DFT results

Formula & Space group & System & Functional & Remark & Result & observed \\
\hline
zinc-blende CdSe & F-43m & at 6 GPa & GW (G₀W₀@PBE) & - & calculated minimum direct band gap 1.514 eV & CdSe (sphalerite, F-43m) at ambient pressure: band gap 1.7 eV (300 K, direct) \\
ordered Zr0.5Hf0.5O2 & C2/m & - & PBEsol & - & crystal density 6.570 g/cm3; mean nearest-neighbour distance 2.058 Å; cell parameter a 11.31 Å; unit-cell edge length b 3.991 Å; lattice parameter c 7.983 Å; angle β between the conventional lattice vectors a and c 110.6 ° & - \\
Cr6AlSiC4 & P-6m2 & - & PET-OMat-S (machine-learned potential) & - & formation enthalpy -0.12 eV/atom & - \\
Co2Cu2Al & Imm2 & -1.5% uniaxial strain along [100] & r2SCAN & - & density of states within about 0.2 eV of the Fermi energy 0.538 states/eV per atom; spin polarization near the Fermi level -47.18 %; largest atomic spin magnetic moment 1.796 Bohr magnetons & - \\
RhNi5Cu2Al8 & Cmmm & - & PBE & - & volume 12.6 Å^3/atom & - \\
HfTi3O8 & Cm & -2.25% biaxial strain in the (001) plane, other dimensions held & GFN1-xTB (tight binding) & doubtful & harmonic mean of the directional hole effective masses 3.010 m₀ & - \\
HfPtS2Se2 & Pm & - & PET-OMAD-S+D3(BJ) (machine-learned potential) & without LO-TO splitting & maximum zone-center phonon frequency (no LO-TO splitting) 337 cm⁻¹ & - \\
Ti4V2CN & P-3m1 & - & PBEsol & - & volume 12.7 Å^3/atom & - \\